DFT results

## RuWTa₄ (Cmmm, No. 65), start: r²SCAN
G₀W₀@r2SCAN results
inelastic lifetime τ of 2 eV electrons in the G0W0 approximation: 13.2 fs
single-shot GW inelastic MFP of excited electrons at 2 eV: 5.6 nm
τh at 2 eV (G₀W₀): 7.9 fs
hole λ_inel (2 eV, G₀W₀): 2.4 nm
single-shot GW inelastic MFP of excited electrons at 5 eV: 0.9 nm

## InCd₂SbS₂ (Imm2, No. 44)
HSE06 results
computed VBM–CBM gap: 0.86 eV

## ScAl3N4 (Pmn21)
PBEsol's harmonic phonons results
fixed-lattice zero-point renormalisation (ZPR) of the bandgap: -383 meV
phonon-induced band gap shift at 300 K excluding thermal expansion: -470 meV

## WMgO₄ (C2/m, No. 12)
G0W0 with the Bethe-Salpeter equation (from r2SCAN) results
lowest zero-momentum exciton energy EX (G0W0/BSE): 4.37 eV
computed exciton binding energy included in the optical gap: 1.08 eV

## zinc-blende MnSe (F-43m)
r2SCAN results
modulus of rigidity: 15 GPa
E: 41 GPa

## Ta₃HfB₈ (P6/mmm, No. 191)
r2SCAN results
compression modulus: 301 GPa

## Zr2Nb2CN3 (P4mm)
r2SCAN results
theoretical density: 7.58 g cm⁻³
cohesive energy per atom: 7.17 eV atom⁻¹
total density of states (TDOS) at EF: 0.348 per eV per atom

## Be₅Sb₂SiTe₄ (P-4m2, No. 115)
HSEsol results
E_form: -0.32 eV atom⁻¹

## B1 BaO
r2SCAN results
E_form: -2.76 eV atom⁻¹
observed: formation enthalpy -553.5 kJ/mol (NaCl type, 298 K)

## Ru₃HfScDy (P4mm, No. 99)
PBEsol results
E_form: -0.52 eV atom⁻¹

## Mo₅Ta₆Hf (P4/mmm, No. 123)
r2SCAN results
300 K resistivity of 8-nm-wide square nanowires calculated with the r²SCAN functional: 23.1 uOhm cm

## UBa₂LiO₄N (Cmme, No. 67)
r2SCAN results
E_form: -2.69 eV atom⁻¹

## SnCaLi₂S₄ (I-42m, No. 121)
HSE06 results
electron Fermi-surface complexity factor calculated with the HSE06 hybrid functional: 0.9
HSE06 electron effective mass along the lightest direction: 0.47 m_e
me* (HSE06, heaviest direction): 0.61 m_e
smallest HSE06 direct gap between the first and second conduction bands near the band edge: 1.31 eV
assured electron complexity factor (HSE06): 0.9
assured m*_DOS,e (HSE06): 0.50 m_e

## B₂O₃-I
r2SCAN results
largest principal value of the r2SCAN BTE lattice thermal conductivity tensor at 300 K: 10.98 W/m·K

## Cu₃SeS₂ (Imm2, No. 44)
r2SCAN results
compression modulus: 87 GPa

## ScH₃ (Fm-3m, No. 225)
r2SCAN results
Fermi velocity (RMS average): 2.93 10⁵ m/s
unscreened plasma frequency along a: 2.65 eV
plasma energy along the b direction: 2.65 eV
c-axis plasma frequency: 2.65 eV

## Nb3TeIBr3Cl3 (P-3m1)
the static χ⁽²⁾, static, by perturbation theory results
maximum static SHG coefficient for parallel polarizations: 0.00 pm/V
static Kurtz–Perry effective NLO coefficient dKP: 0.00 pm/V

## MoNb₂TiC₄ (R-3m, No. 166)
r2SCAN results
modulus of rigidity: 207 GPa
E: 507 GPa

## TaTl₃S₂ (P-6m2, No. 187)
r2SCAN+rVV10 results
E_form: -0.66 eV atom⁻¹

## Ti₆ZnN₄ (Cmcm, No. 63)
r2SCAN results
theoretical density: 5.49 g cm⁻³
signed distance to the hull of all other phases (positive above): 25 meV atom⁻¹
cohesive energy per atom: 5.96 eV atom⁻¹
total density of states (TDOS) at EF: 0.46 per eV per atom

## BeSiN₂ (P-4m2, No. 115), (112)-oriented surface
r2SCAN+rVV10 results
surface energy γ: 2.95 J m⁻²

## AuAsTe (C2/c)
r2SCAN+rVV10 results
theoretical density: 8.85 g cm⁻³
signed distance to the hull of all other phases (positive above): 3 meV atom⁻¹
cohesive energy per atom: 3.15 eV atom⁻¹

## Cd4SeS3 (P-43m)
HSE06 results
atomic volume: 26.3 Å³/atom

## GaCoO₃ (C2/m, No. 12), spin polarization neglected
r2SCAN+U results
theoretical density: 6.02 g cm⁻³